Calculated properties

marcasite-type NiSe2 in Pnnm, (001) surface, 5.4 Å film | PBEsol+DMFT | largest persistent d-electron local moment in the paramagnet 0.228 μB | instantaneous d-shell moment (maximum over sites) 1.090 μB | quasiparticle mass enhancement factor m*/mb 1.486
InAu2Sb(11-20) surface in #187, film thickness 8.6 Å | DFT (PBEsol) (remark: doubtful) | mean density of states in a window of roughly ±0.2 eV centred on EF 0.495 states/eV per atom
CsBr2 in #12 | HSE06 hybrid DFT | E_f -1.37 eV atom⁻¹
CoZnSn(100) surface in #40, film thickness 10.3 Å | HSE06 hybrid DFT | WF 4.45 eV